Q: What does AM05 give for Hf6Co4Cu5Au (space group Amm2, No. 38) ([001] axis strained uniaxially by -1.6%)?
A: The density of states within about 0.4 eV of the Fermi level is 0.728 states/eV per atom.

Task: estimate the TM result for LuPo (space group P6_3/mmc, No. 194) (remark: doubtful).
Answer: mean Fermi velocity 4.163 10⁵ m/s

Q: What does HSEsol give for Zn2Sc3AlO8 (space group R-3m, No. 166) (same cell size and shape as Zn2Ga3AlO8)?
A: The calculated band gap is 5.44 eV.

Task: estimate the PET-OMat-S (machine-learned potential) result for Y2ScZn6Al6 (space group Fmmm, No. 69) (+2.4% strain along the [001] axis, no transverse cell relaxation).
Answer: energy relative to the unstrained cell 4.284 meV/atom and uniaxial stress, positive in tension 3.050 GPa

Q: What does r²SCAN give for ScAg3As2O8 (space group C2/m, No. 12)?
A: The formation energy is -1.50 eV/atom.

Q: What does HSE give for MgLa2CoCu (space group P4/mmm) (on the lattice of MgLa2CoAg)?
A: The calculated band gap is 0.00 eV.

Q: What does GGA-PBEsol give for TaRu2In (space group Fm-3m, No. 225) (shear strain of +2.25% between the [110] and [001] directions)?
A: The energy relative to the unstrained cell is 3.030 meV/atom and the shear stress is 2.790 GPa.

Q: What does rSCAN give for layered perovskite Rb2MnF4?
A: The net magnetic moment is 0.71 μB/atom.

Task: estimate the r2SCAN+SOC result for HfNb2In (space group P4/mmm, No. 123).
Answer: density of states within about 0.2 eV of the Fermi level 0.901 states/eV per atom

Task: estimate the r2SCAN+rVV10 result for Si2CN4 (space group Aea2, No. 41) ([010] axis strained uniaxially by +0.5%).
Answer: energy relative to the unstrained cell 0.404 meV/atom and uniaxial stress, positive in tension 1.986 GPa

Q: What does r²SCAN give for In4GaYN6 (space group P3, No. 143)?
A: The mean electron effective mass is 0.14 m_e.

Task: estimate the HSE06+D3(BJ) result for CH3BCl5NSi (space group P2_1/m, No. 11).
Answer: calculated smallest direct gap 6.510 eV and hole mass (harmonic mean over directions) 2.934 m_e

Task: estimate the HSE result for In3Ga3Al4P6Sb4 (space group Cm, No. 8).
Answer: calculated band gap 0.26 eV

Q: What does SG4 give for C10H6S2 (space group P-1, No. 2)?
A: The calculated smallest direct gap is 2.517 eV.

Q: What does GGA-PBEsol give for ZrCoNiCu (space group Pmmm, No. 47) (same cell size and shape as TiCoNiCu)?
A: The calculated band gap is 0.00 eV.

Q: What does MACE-MPA-0 (machine-learned potential) give for Nb3SnO6 (space group P6_322, No. 182)?
A: The elastic constant C44 is 8.07 GPa and the Poisson's ratio (Hill average) is 0.384.

Q: What does PBEsol+SOC give for TiF3 (space group Pm-3m)?
A: The net magnetic moment is 0.25 μB/atom.

Q: What does GGA-PBEsol give for TiTaCo2Al4 (space group Pmm2) (+0.75% biaxial strain in the (010) plane)?
A: The volume is 14.0 Å³/atom.

Q: What does r²SCAN give for Mg4Sn2STe5 (space group P3m1, No. 156)?
A: The formation energy is -0.77 eV/atom.

Q: What does r²SCAN give for Ti2Fe (space group I4/mmm, No. 139) (ε_biax = +0.5% in the (110) plane)?
A: The lattice constant a is 2.975 Å, the lattice constant c is 9.587 Å, the density is 5.931 g/cm³, the mean distance to the nearest neighbour is 2.549 Å, the shortest distance from Fe to its first shell of neighbours is 2.549 Å and the longest distance from Fe to its first shell of neighbours is 2.567 Å.

Q: What does SevenNet-0 (machine-learned potential) give for Mg3Lu4Al (space group P4/mmm, No. 123)?
A: The volume is 24.9 Å³/atom.

Task: estimate the GGA-PBEsol result for MoGeO4 (space group Pmmm).
Answer: net magnetic moment 0.10 μB/atom

Q: What does HSE12s give for Nb2W3Ni (space group C2, No. 5) (external pressure of 8 GPa)?
A: The density of states within about 0.2 eV of the Fermi level is 0.765 states/eV per atom.

Experiment gives GeTe2 (amorphous) an optical gap of 0.85 eV (film, as-deposited, 100 nm thick, Tauc plot).
Q: What does r2SCAN+rVV10 give for GeTe2 (space group Pa-3, No. 205)?
A: The calculated band gap is 0.00 eV.